Simulation summary

Pbcn MgTe2O5(010) covered by Im-3m Ta(110) was studied in r2SCAN+rVV10 with HSE06 band edges (remark: this method failed a lab check: a barrier's change between two metals on one substrate), where its Schottky barrier height for electrons equals 2.12 eV and its Schottky barrier height for holes equals 1.16 eV. Cmce P(010) covered by R32 Ni3Se2(10-11) was studied in r2SCAN+rVV10 with HSE06 band edges (remark: this method failed a lab check: a barrier's change between two metals on one substrate), where its Schottky barrier height for electrons equals 0.371 eV and its Schottky barrier height for holes equals 0.0215 eV. an a-Al0.9Ge0.1O1.55 gate dielectric on GaN was studied in r2SCAN with hybrid band edges (remark: a learned potential made the glass; this method failed a lab check: barrier for electrons), where its conduction band discontinuity (Al0.9Ge0.1O1.55 minus GaN) equals 2.62 eV. Within r2SCAN+rVV10 with HSE06 band edges, Pnma Sb2S3(100) covered by P63/mmc Pt2Si3(10-10) (remark: this method failed a lab check: a barrier's change between two metals on one substrate) is found to have a Schottky barrier height for electrons of 0.567 eV and a Schottky barrier height for holes of 1.22 eV. I4/mmm La2O2Te(103) covered by Fm-3m Pt(110) was studied in r2SCAN+rVV10 with HSE06 band edges (remark: this method failed a lab check: a barrier's change between two metals on one substrate), where its Schottky barrier height for electrons equals 1.82 eV and its Schottky barrier height for holes equals 0.800 eV. Within r2SCAN with hybrid band edges, amorphous Si0.8Zn0.2O1.8 on GaN (remark: a learned potential made the glass; this method failed a lab check: barrier for electrons) is found to have a conduction band discontinuity (Si0.8Zn0.2O1.8 minus GaN) of 2.66 eV. Within r2SCAN+rVV10 with HSE06 band edges, the Mg(10-10)–1L-MoSSe (S side down) interface (remark: this method failed a lab check: a barrier's change between two contacts, against spectra) is found to have a Schottky barrier height for electrons of 0.277 eV and a Schottky barrier height for holes of 1.67 eV. P-6m2 ZrTe(10-11) on P42/mnm MgF2(100), fit 4 was studied in r2SCAN+rVV10 with HSE06 band edges (remark: this method failed a lab check: a barrier's change between two metals on one substrate), where its Schottky barrier height for electrons equals 1.57 eV and its Schottky barrier height for holes equals 8.06 eV.